Q: What does PET-OMAD-S (machine-learned potential) give for a Rh-for-Ir substitution in orthorhombic IrTiO4 in Cmmm, orthorhombic (on 1 of 4 sublattice sites)?
A: The ΔE_sub is -0.17 eV.

Q: What does PBE0@PBE give for orthorhombic GaIn2N3 in Cmc21, orthorhombic?
A: The computed minimum direct band gap is 1.712 eV.

Task: estimate the PBE+D3 result for a sheet of Sb2SSeTe in P21/m (1 layer).
Answer: VBM depth below vacuum 4.96 eV

Q: What does GGA-PBEsol give for a neutral N vacancy (next to 4 Sc and 2 Y) in YSc4N5 in I4/m (40-atom cell)?
A: The computed width of the largest electronic gap close to E_F is 0.214 eV and the computed energy gap between occupied and unoccupied states is 0.000 eV.